Simulation summary

At the r2SCAN+U+rVV10 level, TlFeI3 (Pnma) shows a DOS effective mass md* of the conduction band of 4.6 m_e, a 300 K effective density of conduction-band states NC of 2.5e+20 cm⁻³, a spacing of the two lowest conduction bands in the spin channel of the CBM of 0.00 eV, an effective mass of a hole (m*h) of 0.94 m_e, a valence band DOS mass of 1.3 m_e and an effective density of states in the valence band at room temperature of 3.9e+19 cm⁻³.

At the r2SCAN+U level, Na₅V₃F₁₂ (P6̄2m) shows a saturation magnetization of 0.38 T and an electron spin polarisation at εF of 100 %.

At the r2SCAN meta-GGA level, ScAu (P2₁/m) shows a N_3d(EF) of Sc in states/(eV·Sc atom) of 0.90 and a N_5d(EF) of Au in states/(eV·Au atom) of 0.048.

At the r2SCAN meta-GGA level, ZrRu2IrB (P4/mmm) shows an optical reflectivity R at 450 nm of 56 %, an optical reflectivity R at 550 nm of 46 %, an optical reflectivity R at 633 nm of 46 % and an optical reflectivity R at 650 nm of 46 %.